* FeBiO3 (R3c): HSE (remark: not the ground state) largest spin moment on one atom 4.255 μB; vs experiment: ordered moment 3.7 μB (perovskite, for Fe, neutron diffraction)